{"compound": "orthorhombic Ti3MoSi4", "space_group": "Pmmm", "system": "Re_Mo defect, 1/4 substitution", "method": "DFT-PBEsol", "substitution energy [eV]": 0.54}
{"compound": "rhombohedral CsLiTlBi", "space_group": "R3m", "system": "Sn_Bi defect, 1/8 substitution", "method": "DFT-HSE06", "remark": "doubtful: it includes the strain energy of another functional's geometry", "substitution energy [eV]": 1.04}
{"compound": "monoclinic Ba2Sn3S8", "space_group": "C2/m", "system": "Se_S defect (site 2 of 3), 1/16 substitution", "method": "DFT-HSE06", "remark": "doubtful: it includes the strain energy of another functional's geometry", "substitution energy [eV]": 0.07}
{"compound": "monoclinic ordered Sn0.4Ge0.6", "space_group": "Cm", "system": "Bi_Sn defect (site 1 of 4), 1/12 substitution", "method": "PET-OMat-S (machine-learned potential)", "substitution energy [eV]": 0.58}
{"compound": "cubic Ag7Al", "space_group": "Fm-3m", "system": "Tl_Al defect, 1/4 substitution", "method": "AM05", "remark": "doubtful: it includes the strain energy of another functional's geometry", "substitution energy [eV]": 0.70}
{"compound": "TiAl2", "space_group": "Cmmm", "system": "Cd substituting for Al (site 1 of 3), 1 in 24", "method": "BLYP", "remark": "doubtful: it includes the strain energy of another functional's geometry", "substitution energy [eV]": 0.89}
{"compound": "trigonal La6RhCo2", "space_group": "P-31m", "system": "Y_La defect, 1/18 substitution", "method": "PET-OMat-S (machine-learned potential)", "substitution energy [eV]": 0.05}
{"compound": "monoclinic Cu2CdGeSTe3", "space_group": "Cm", "system": "Br_Te defect (site 1 of 2), 1/12 substitution", "method": "optB88-vdW", "remark": "doubtful: it includes the strain energy of another functional's geometry", "substitution energy [eV]": -0.41}
{"compound": "tetragonal BaCuAlSi2", "space_group": "I-4m2", "system": "Sn_Si defect, 1/10 substitution", "method": "DFT-HSE06", "substitution energy [eV]": 0.02}
{"compound": "tetragonal TiTa3Co8", "space_group": "P-4m2", "system": "Sn_Ta defect (next to 12 Co and 4 Ta), 1/6 substitution", "method": "DFT-PBEsol", "substitution energy [eV]": 0.69}
{"compound": "trigonal WMoCuAl9", "space_group": "P312", "system": "Ga_Al defect (site 4 of 4), 1/27 substitution", "method": "r²SCAN+D3(BJ)", "substitution energy [eV]": 0.31}
{"compound": "hexagonal ZrFe3Ge2", "space_group": "P63/mmc", "system": "Ni_Fe defect (14-fold site), 1/18 substitution", "method": "DFT-PBEsol", "substitution energy [eV]": 0.28}